Formula; Space group; Theory; Result
LaMg2Ge2; P-3m1; PET-OMat-S (machine-learned potential); lowest optical phonon at the zone centre (negative if imaginary) 105.2 cm⁻¹
BaCaTi2O6; Amm2; PBEsol; "lowest optical phonon at the zone centre (negative if imaginary) 94.29 cm⁻¹; mean electronic relative permittivity 5.479; long-wavelength refractive index (mean over directions) 2.341"